Simulation summary

formula & space group & theory & remark & theoretical E$_g$^dir [eV] & measured \\
\hline
GaInSb$_2$ & P-4m2 & r2SCAN & doubtful: the gap is so narrow that the bands may be crossed or inverted & 0.076 & Ga0.5In0.5Sb (alloy, F-43m): band gap 0.34 eV \\